Computed values

r²SCAN+U gives Fr2CeAgI6 (Fm-3m) a NN Ag–I separation of 3.03 angstrom, a NN Ce–I separation of 3.13 angstrom and a NN Fr–I separation of 4.35 angstrom.

r2SCAN gives AlCo2Zr2 (Immm) a NN Co–Co separation of 2.44 angstrom, a NN Co–Al separation of 2.46 angstrom and a NN Zr–Co separation of 2.64 angstrom.

r2SCAN predicts that AsP2Pd8 (C2/m) has a NN Pd–P separation of 2.28 angstrom and a NN Pd–As separation of 2.50 angstrom.

r2SCAN predicts that Rb6SiF12 (R-3) has a NN Si–F separation of 1.70 angstrom, a NN F–F separation of 2.33 angstrom and a NN Rb–F separation of 2.70 angstrom.

r²SCAN+rVV10 gives C13H12ClCuN9S (Cmc21) a NN N–H separation of 1.02 angstrom, a NN C–H separation of 1.07 angstrom, a NN C–N separation of 1.18 angstrom, a NN C–S separation of 1.63 angstrom, a NN Cu–N separation of 2.02 angstrom and a NN H–Cl separation of 2.10 angstrom.

r2SCAN gives Ti3Ir2Pd (P4/mmm) a NN Ti–Ir separation of 2.66 angstrom and a NN Ti–Pd separation of 2.80 angstrom.

r²SCAN+rVV10 gives B12H14O12 (P21/c) a NN H–O separation of 0.98 angstrom and a NN B–O separation of 1.43 angstrom.

r²SCAN+rVV10 predicts that C13H11CoNO6 (P-1) has a NN H–O separation of 0.97 angstrom, a NN H–C separation of 1.08 angstrom, a NN C–O separation of 1.24 angstrom, a NN N–C separation of 1.34 angstrom, a NN C–C separation of 1.38 angstrom and a NN Co–O separation of 2.00 angstrom.